Task: estimate the PBEsol result for orthorhombic TiVIr2O8 in Immm.
Answer: K0 270 GPa

Task: estimate the PET-OMAD-S (machine-learned potential) result for hexagonal Hg3S2Te in P6_3mc.
Answer: single-crystal elastic constant C44 3.45 GPa, isotropic Poisson ratio (VRH) 0.422, aggregate compressional wave velocity VP 2.777 km s⁻¹, transverse sound velocity vt of the polycrystalline aggregate 1.019 km s⁻¹ and Debye temperature ΘD from the average sound velocity 113.2 K

Q: What does evGW0@r2SCAN give for AuSbS2 in P-1?
A: The calculated band-gap energy is 1.49 eV.

Task: estimate the DD-r2SCANH result for 10H-SiC in P3m1 (+1% biaxial strain in the (10-10) plane, other dimensions held).
Answer: calculated band-gap energy 3.14 eV
When unstrained SiC (3C) is measured, the band gap is 2.3 eV (indirect; same value listed for 0 K and room temperature).

Task: estimate the MACE-MPA-0 (machine-learned potential) result for monoclinic LaNiAl in C2/m.
Answer: Voigt–Reuss–Hill shear modulus 24.92 GPa, Hill Young's modulus EH 65.30 GPa, isotropic Poisson ratio (VRH) 0.310, aggregate compressional wave velocity VP 3.922 km s⁻¹, transverse sound velocity vt of the polycrystalline aggregate 2.058 km s⁻¹ and Debye temperature ΘD from the average sound velocity 247.9 K
When LaNiAl (phase not stated) is measured, the Debye temperature is 228 K (calorimetric, heat capacity).

Q: What does HSEsol give for ZnSe?
A: The calculated band-gap energy is 2.28 eV.
As measured, ZnSe (F-43m) has a band gap of 2.7 eV (zincblende, 298 K).

Q: What does r2SCAN give for Mg3CdSSeTe2 in Cm (at 2 GPa)?
A: The lowest ω_opt(Γ) (< 0 if imaginary) is 53.87 1/cm, the ⟨ε∞⟩ is 5.053 and the zero-frequency electronic refractive index (directional average) is 2.248.

Task: estimate the r2SCAN-L result for rhombohedral NiAl4 in R-3m.
Answer: volume 14.3 Å³ per atom

Task: estimate the SevenNet-0 (machine-learned potential) result for tetragonal LiNaMoO4 in I-4.
Answer: lowest ω_opt(Γ) (< 0 if imaginary) 123.5 1/cm

Q: What does r2SCAN give for Sc2C in R-3m?
A: The D(E) averaged from about 0.2 eV below to about 0.2 eV above EF is 0.635 states/eV per atom, the ⟨vF⟩ is 1.852 10⁵ m/s, the direction-averaged ωp is 1.781 eV, the basal-plane Drude plasma energy ħω_p is 2.129 eV, the bare c-axis plasma frequency ωp,c is 0.672 eV and the direction-averaged resistivity scaling figure of merit (ρ0λ) is 29.09 10⁻¹⁶ Ω m².

Q: What does PBEsol give for tetragonal NiZnSi in P4_2/mmc?
A: The K0 is 140 GPa.

Task: estimate the r2SCAN+rVV10+SOC result for CdZn3TeSSe2 in Amm2 (remark: doubtful: it includes the strain energy of another functional's geometry).
Answer: formation energy from the elements -0.68 eV atom⁻¹

Task: estimate the PBEsol result for rhombohedral Au3VS3Se in R3m.
Answer: K0 42 GPa

Q: What does r2SCAN give for orthorhombic Ba2Br5 in Ibam (-2.25% biaxial strain in the (001) plane)?
A: The unit-cell edge length a is 8.468 Å, the lattice parameter b is 16.64 Å, the c lattice constant is 6.361 Å, the mass density is 4.996 g/cm³, the average nearest-neighbour interatomic distance is 3.214 Å and the shortest Br nearest-neighbour distance is 3.180 Å.

Q: What does PBEsol give for IrIn2 in Fm-3m (remark: without LO-TO splitting)?
A: The highest optical phonon frequency at Γ is 150 1/cm.

Q: What does PET-MAD-S 1.6 (machine-learned potential) give for rhombohedral Pb3MgSe2Te2 in R3m?
A: The Voigt–Reuss–Hill shear modulus is 20.64 GPa, the Hill Young's modulus EH is 53.41 GPa, the single-crystal elastic constant C11 is 67.69 GPa, the single-crystal elastic constant C12 is 30.05 GPa, the single-crystal elastic constant C13 is 32.73 GPa and the single-crystal elastic constant C33 is 61.98 GPa.

Q: What does MS-B86bl give for Nb3TiCN2 in Imm2 (remark: doubtful: it includes the strain energy of another functional's geometry)?
A: The formation energy from the elements is -0.88 eV atom⁻¹.

Q: What does r2SCAN give for monoclinic Na2Ga2O2SSe in Pm (+2% biaxial strain in the (001) plane, other dimensions held) (remark: without LO-TO splitting)?
A: The highest optical phonon frequency at Γ is 694 1/cm.

Q: What does DD-RSH-CAM give for rhombohedral MgAl2O4 in R3m?
A: The calculated band-gap energy is 8.74 eV.

Task: estimate the PBEsol result for tetragonal LiIn3P2Se2 in P-4m2.
Answer: harmonic average of the effective mass of holes over crystal directions 0.240 mₑ, Voigt–Reuss–Hill shear modulus 20.49 GPa, Hill Young's modulus EH 53.49 GPa, single-crystal elastic constant C11 90.51 GPa and single-crystal elastic constant C12 21.11 GPa

Task: estimate the PBEsol result for hexagonal Ti2SiN in P6_3/mmc.
Answer: D(E) averaged from about 0.2 eV below to about 0.2 eV above EF 0.359 states/eV per atom, Voigt–Reuss–Hill shear modulus 124.0 GPa, Hill Young's modulus EH 307.0 GPa, single-crystal elastic constant C11 313.8 GPa, single-crystal elastic constant C12 114.2 GPa and single-crystal elastic constant C13 134.7 GPa

Task: estimate the rev-vdW-DF2 result for tetragonal LaIrGe2Sn in I4mm.
Answer: lowest ω_opt(Γ) (< 0 if imaginary) 66.29 1/cm

Task: estimate the MACE-MPA-0 (machine-learned potential) result for rhombohedral WTi2TaC4 in R3m.
Answer: volume 10.5 Å³ per atom

Q: What does Stillinger-Weber (force field) give for tetragonal Zn4S3Se in P-4m2 (at 8 GPa)?
A: The volume is 19.2 Å³ per atom.

Task: estimate the PBEsol result for orthorhombic Ag3AuCu2Sn2 in Amm2.
Answer: formation energy from the elements 0.00 eV atom⁻¹

Q: What does TPSS give for tetragonal CaFe2Si2 in I4/mmm (+1% uniaxial strain along [100])?
A: The magnetization M is 0.63 μB per atom.

Q: What does r2SCAN give for orthorhombic Al4CO4 in Cmc2_1 (+0.75% uniaxial strain along [001]) (remark: without LO-TO splitting)?
A: The highest optical phonon frequency at Γ is 917 1/cm.

Q: What does evGW0@r2SCAN give for tetragonal Al2SnSe in I-42d (+3% biaxial strain in the (110) plane)?
A: The calculated minimum vertical band gap is 1.456 eV.

Task: estimate the PBEsol+D3(BJ) result for tetragonal Al3AsSb2 in I-4m2 (+3% uniaxial strain along [001]).
Answer: E(ε) − E(0) 4.325 meV atom⁻¹ and uniaxial stress (+ tensile, − compressive) 1.830 GPa

Task: estimate the vdW-DF-cx result for tetragonal Hg2ZnSe2Te in I-4m2.
Answer: volume 28.3 Å³ per atom

Task: estimate the HSE06 result for MgIn2SnAs4 in I-42m (+1.5% biaxial strain in the (001) plane, other dimensions held).
Answer: calculated band-gap energy 0.64 eV

Q: What does HSE03 give for P2Se3 in P-3m1 (on the lattice of As2Se3)?
A: The calculated minimum vertical band gap is 0.791 eV.